First-principles data

r²SCAN+rVV10 gives FeC2N2SeS (Cm) (remark: not the ground state) a mean distance from the Fe site to its 2 nearest neighbours of 1.995 Å.